With CCSD(T)//ωB97X-D3(BJ), we obtain for the gas-phase dissociative electron attachment e⁻ + AlBr3(SMe2) → AlBr2(SMe2) + Br⁻ (remark: not checked against measurements) a thermodynamic energy threshold E_thr at 0 K of 1.22 eV.

With r²SCAN-D4//ωB97X-D3(BJ), we obtain for the gas-phase dissociative ionization e⁻ + SiH2Me2 → SiH2Me⁺ + CH3 + 2 e⁻ (remark: not checked against measurements) a thermodynamic energy threshold E_thr at 0 K of 11.03 eV.

Calculations on CF₃⁻ formation via Sn atom loss upon electron attachment to gas-phase Sn(CF₃) with PBE0-D3(BJ)//ωB97X-D3(BJ) (remark: not checked against measurements; an atom's spin-orbit lowering may be too small) yield a thermodynamic energy threshold E_thr at 0 K of 0.69 eV.

Calculations on the gas-phase dissociative ionization e⁻ + InH3(NCMe) → InH3⁺ (as loosely held pieces) + MeCN + 2 e⁻ (NCMe: acetonitrile) with B2GP-PLYP-D3(BJ)//ωB97X-D3(BJ) (remark: not checked against measurements) yield a thermodynamic energy threshold E_thr at 0 K of 10.04 eV.

Calculations on the ionizing collision of an electron with a free SiF₂(NCO) molecule producing SiF(NCO) + F⁺ + 2e with ωB97M-V//ωB97X-D3(BJ) (remark: not checked against measurements) yield a thermodynamic energy threshold E_thr at 0 K of 21.89 eV.

Calculations on the gas-phase ion-pair formation e⁻ + GeH2(CF3) → GeH2⁺ (as loosely held pieces) + CF3⁻ + e⁻ with B2GP-PLYP-D3(BJ)//ωB97X-D3(BJ) (remark: not checked against measurements) yield a thermodynamic energy threshold E_thr at 0 K of 9.17 eV.

Calculations on the gas-phase dissociative ionization e⁻ + SnMe3I → SnMe2I⁺ + CH3 + 2 e⁻ with PBE0-D3(BJ)//ωB97X-D3(BJ) (remark: not checked against measurements) yield a thermodynamic energy threshold E_thr at 0 K of 9.58 eV.

Calculations on the gas-phase dissociative electron attachment e⁻ + GeH3(NHtBu) → GeH2(NHtBu) + H⁻ with ωB97M-V//ωB97X-D3(BJ) (remark: not checked against measurements) yield a thermodynamic energy threshold E_thr at 0 K of 2.61 eV.

With r²SCAN-D4//ωB97X-D3(BJ), we obtain for the gas-phase dissociative electron attachment e⁻ + SnMe3(NHtBu) → SnMe3⁻ + NHtBu (remark: not checked against measurements) a thermodynamic energy threshold E_thr at 0 K of 1.27 eV.

Calculations on the gas-phase dissociative electron attachment e⁻ + GeMe2F2 → GeMeF2⁻ + CH3 with r²SCAN-D4//ωB97X-D3(BJ) (remark: not checked against measurements) yield a thermodynamic energy threshold E_thr at 0 K of 0.87 eV.

Calculations on the gas-phase ion-pair formation e⁻ + GeCl2(NCMe) → GeCl2⁻ + MeCN⁺ + e⁻ (NCMe: acetonitrile) with B2GP-PLYP-D3(BJ)//ωB97X-D3(BJ) (remark: not checked against measurements) yield a thermodynamic energy threshold E_thr at 0 K of 11.15 eV.

With r²SCAN-D4//ωB97X-D3(BJ), we obtain for the gas-phase ion-pair formation e⁻ + TaMeCl4 → TaMeCl3⁺ + Cl⁻ + e⁻ (remark: not checked against measurements) a thermodynamic energy threshold E_thr at 0 K of 7.08 eV.

With B2GP-PLYP-D3(BJ)//ωB97X-D3(BJ), we obtain for the gas-phase dissociative ionization e⁻ + BCl2(OPh) → BCl2 + OPh⁺ + 2 e⁻ (remark: not checked against measurements) a thermodynamic energy threshold E_thr at 0 K of 13.48 eV.

Calculations on the gas-phase ion-pair formation e⁻ + AlCl2(dmp) → AlCl(dmp)⁺ + Cl⁻ + e⁻ (dmp: 3-dimethylaminopropyl) with r²SCAN-D4//ωB97X-D3(BJ) (remark: not checked against measurements) yield a thermodynamic energy threshold E_thr at 0 K of 7.12 eV.

With ωB97M-V//ωB97X-D3(BJ), we obtain for the gas-phase ion-pair formation e⁻ + SiCpMe → SiCp⁺ + CH3⁻ + e⁻ (remark: not checked against measurements) a thermodynamic energy threshold E_thr at 0 K of 7.74 eV.

With ωB97M-V//ωB97X-D3(BJ), we obtain for the gas-phase ion-pair formation e⁻ + GaH2Ph → GaH2⁺ + Ph⁻ + e⁻ (remark: not checked against measurements) a thermodynamic energy threshold E_thr at 0 K of 9.55 eV.

With CCSD(T)//ωB97X-D3(BJ), we obtain for Br atom elimination from SiFClBr₂ upon gas-phase electron capture to leave the SiFClBr⁻ anion (remark: not checked against measurements) a thermodynamic energy threshold E_thr at 0 K of 1.09 eV.

With ωB97M-V//ωB97X-D3(BJ), we obtain for the gas-phase dissociative ionization e⁻ + BH(NMe2) → BH + NMe2⁺ + 2 e⁻ (remark: not checked against measurements; a ground state's spin is unsure; the ion is taken intact, though it has a lower isomer) a thermodynamic energy threshold E_thr at 0 K of 13.39 eV.

With r²SCAN-D4//ωB97X-D3(BJ), we obtain for the gas-phase dissociative ionization e⁻ + Hf(OMe)4(NCMe) → Hf(OMe)3(NCMe)⁺ + OCH3 + 2 e⁻ (NCMe: acetonitrile) (remark: not checked against measurements) a thermodynamic energy threshold E_thr at 0 K of 8.66 eV.

With CCSD(T)//ωB97X-D3(BJ), we obtain for the gas-phase dissociative electron attachment e⁻ + B(iPr)Cl2 → B(iPr)Cl⁻ + Cl (remark: not checked against measurements) a thermodynamic energy threshold E_thr at 0 K of 4.41 eV.

Calculations on the gas-phase dissociative electron attachment e⁻ + HCOOMe → CH3OCO + H⁻ (parent molecule: methyl formate) with PBE0-D3(BJ)//ωB97X-D3(BJ) (remark: not checked against measurements) yield a thermodynamic energy threshold E_thr at 0 K of 3.50 eV.

Calculations on the gas-phase dissociative ionization e⁻ + GaMeCl2 → GaCl2⁺ + CH3 + 2 e⁻ with B2GP-PLYP-D3(BJ)//ωB97X-D3(BJ) (remark: not checked against measurements) yield a thermodynamic energy threshold E_thr at 0 K of 11.28 eV.

With B2GP-PLYP-D3(BJ)//ωB97X-D3(BJ), we obtain for the gas-phase dissociative ionization e⁻ + Zr(NH2)(NMe2)2 → Zr(NH2)(NMe2)⁺ + NMe2 + 2 e⁻ (remark: not checked against measurements) a thermodynamic energy threshold E_thr at 0 K of 9.68 eV.

With r²SCAN-D4//ωB97X-D3(BJ), we obtain for the gas-phase dissociative electron attachment e⁻ + Ni(C2Me2)(CO)2 → Ni(CO)2⁻ + MeC≡CMe (C2Me2: 2-butyne) (remark: not checked against measurements; the double hybrid and the other functionals disagree) a thermodynamic energy threshold E_thr at 0 K of 1.06 eV.

With CCSD(T)//ωB97X-D3(BJ), we obtain for the gas-phase EI fragmentation SnCl(OH)₃ + e⁻ → [Sn(OH)₃]⁺ + Cl + 2e⁻ (remark: not checked against measurements) a thermodynamic energy threshold E_thr at 0 K of 11.81 eV.

With r²SCAN-D4//ωB97X-D3(BJ), we obtain for the gas-phase ion-pair formation e⁻ + Si(NMe2)2(NEtMe) → Si(NMe2)(NEtMe)⁺ + NMe2⁻ + e⁻ (remark: not checked against measurements) a thermodynamic energy threshold E_thr at 0 K of 8.72 eV.

With B2GP-PLYP-D3(BJ)//ωB97X-D3(BJ), we obtain for the gas-phase dissociative electron attachment e⁻ + c-C4HF7 → c-C4F7 + H⁻ (parent molecule: heptafluorocyclobutane) (remark: not checked against measurements) a thermodynamic energy threshold E_thr at 0 K of 3.64 eV.

With CCSD(T)//ωB97X-D3(BJ), we obtain for the gas-phase dissociative electron attachment e⁻ + GaH2(SiMe3) → GaH(SiMe3)⁻ + H (remark: not checked against measurements) a thermodynamic energy threshold E_thr at 0 K of 2.00 eV.

With CCSD(T)//ωB97X-D3(BJ), we obtain for the gas-phase EI fragmentation AlF(NH₂) + e⁻ → [Al(NH₂)]⁺ + F + 2e⁻ (remark: not checked against measurements) a thermodynamic energy threshold E_thr at 0 K of 13.40 eV.

Calculations on Cl atom elimination from MoCl(OH) upon gas-phase electron capture to leave the Mo(OH)⁻ anion with CCSD(T)//ωB97X-D3(BJ) (remark: not checked against measurements) yield a thermodynamic energy threshold E_thr at 0 K of 3.43 eV.

With PBE0-D3(BJ)//ωB97X-D3(BJ), we obtain for the gas-phase ion-pair formation e⁻ + SiF(OMe)2 → SiF(OMe)⁻ + OCH3⁺ (rearranged) + e⁻ (remark: not checked against measurements) a thermodynamic energy threshold E_thr at 0 K of 10.01 eV.

Calculations on the gas-phase ion-pair formation e⁻ + EtCOMe → CH3C(O)CH2⁺ (rearranged) + CH3⁻ + e⁻ (parent molecule: 2-butanone) with ωB97M-V//ωB97X-D3(BJ) (remark: not checked against measurements) yield a thermodynamic energy threshold E_thr at 0 K of 10.26 eV.